Simulation summary

Q: What does GGA-PBEsol give for monoclinic Cu₄ZrSnS₆ in Cm (remark: doubtful: it relaxed to a cell whose proportions differ from the given one's by over 8%)?
A: The enthalpy of mixing ΔH_mix from the Imm2 end members Cu₂SnS₃ and Cu₂ZrS₃ is 63.58 meV/atom.